Computed values

r2SCAN meta-GGA predicts that Ag₄AlTi [Cmmm] has an enthalpy of formation of 0.0 eV/atom. r2SCAN meta-GGA predicts that ordered K₀.₅Rb₂.₅AuBr₂ [C2/m] has an enthalpy of formation of -1.5 eV/atom. HSE06 hybrid DFT predicts that AgCdGaTe₃ [Cc] has an enthalpy of formation of -0.4 eV/atom. r2SCAN meta-GGA gives In3AlP4 [R-3m] an enthalpy of formation of -0.2 eV/atom. AM05 predicts that Ba₃LaO₉Y₃ [R3] (remark: doubtful: it includes the strain energy of another functional's geometry) has an enthalpy of formation of -3.3 eV/atom. r2SCAN meta-GGA gives Ge₄MoRu₃ [R3] an enthalpy of formation of -0.2 eV/atom. r²SCAN+rVV10 predicts that AgScSe₃Sr [Cmcm] (remark: doubtful: it includes the strain energy of another functional's geometry) has an enthalpy of formation of -1.6 eV/atom. r²SCAN+D3(BJ) predicts that C₇NH₃S [P1] has an enthalpy of formation of 0.0 eV/atom. MACE-MPA-0 (machine-learned potential) gives LaRh4Hg [F-43m] an enthalpy of formation of -0.3 eV/atom. r2SCAN meta-GGA predicts that Au₃Ca₄Rh [R-3m] has an enthalpy of formation of -0.7 eV/atom. r2SCAN meta-GGA predicts that AlNiTh [P-62m] has an enthalpy of formation of -0.6 eV/atom. r2SCAN meta-GGA gives Au₄Ba₃Cd₂Mg₂ [Imm2] an enthalpy of formation of -0.6 eV/atom.